{"compound": "MoO2F2 on NH-precovered Mo(110) (10.7 NH/nm²)", "system": "1.12 nm² surface supercell", "method": "r²SCAN+rVV10//rev-vdW-DF2", "remark": "the same calculation in rev-vdW-DF2 missed its lab check on clean surfaces; the layer rearranges into a higher form than its reference, and a lower one may exist", "adsorption energy, with more negative values meaning stronger binding [eV]": -3.17}
{"compound": "N2H4 adsorbed on Ru(0001) precovered with 1.3 dmpd per nm²", "system": "1.59 nm² cell, dmpd: 2,4-dimethylpentadienyl", "method": "rev-vdW-DF2", "remark": "this method missed its lab check on clean surfaces", "adsorption energy, with more negative values meaning stronger binding [eV]": -1.41}
{"compound": "SiH4 adsorbed on Ir(111) precovered with 7.8 Cl per nm²", "system": "1.03 nm² cell", "method": "RPBE//rev-vdW-DF2", "remark": "the same calculation in rev-vdW-DF2 missed its lab check on clean surfaces; a pose with a barely broken bond is lower; an adsorbed state may be short-lived; only a state on top of the layer, and a chemisorbed one may have been missed; it may split as it lands; the search may have missed a lower arrangement of the layer", "adsorption energy, with more negative values meaning stronger binding [eV]": 0.10}
{"compound": "Sn(NMe2)4 adsorbed on Si(111), with one Cl on each top Si atom", "system": "associative (non-dissociative) adsorption at 0.87 nm⁻²", "method": "RPBE-D3//r²SCAN+rVV10", "remark": "not checked against measurements", "E_ad (negative values indicate attraction to the surface) [eV]": -0.55}